r2SCAN molecular dynamics gives the recoil ejection of O from the surface of reconstructed bare monoclinic HfO2(001) (T = 0 K, cell area A = 1.06 nm², E_recoil = 13.89 eV, outward and ⊥ surface, O bound to 4 substrate Hf atoms, height −2.13 Å relative to the topmost atom, single trajectory) an outward normal displacement of O at t = 4.23 fs of 0.54 angstrom, an outward normal displacement of O at t = 8.79 fs of 1.07 angstrom, an outward normal displacement of O at t = 12.97 fs of 1.52 angstrom, an outward normal displacement of O at t = 18.6 fs of 2.05 angstrom, an outward normal displacement of O at t = 25.14 fs of 2.58 angstrom and an outward normal displacement of O at t = 31.26 fs of 3.01 angstrom. r2SCAN molecular dynamics predicts that the recoil ejection of O from the surface of initially clean asymmetric-dimer Ge(100)-p(2×2) with O added to a coverage of 3.1 × 10¹⁴ atoms/cm² (T = 0 K, cell area A = 1.28 nm², E_recoil = 7.963 eV, outward and ⊥ surface, O bound to 2 substrate Ge atoms, height −0.13 Å relative to the topmost atom, single trajectory) has an outward normal displacement of O at t = 66.34 fs of 3.54 angstrom and an outward normal displacement of O at t = 86.48 fs of 4.06 angstrom.